Simulation summary

According to HSE06 ΔSCF on r²SCAN+rVV10 geometries, a surface Hf atom (bonded to 6 O, and to F of the adsorbate; 1.1 Å below the adsorbate-free surface's top heavy atom) beside reacted BF3 (split into BF2 (on Hf and O) and F (on Hf)) on pristine monoclinic HfO2(001) (coverage 0.95 per nm²) (remark: its lab check passed, but had no case like this; the surface is metastable, as it has a lower form; other products may be lower; less sure for a transition metal in a compound) has a ΔBE(Hf 4f7/2) vs. the substrate peak of 0.02 eV.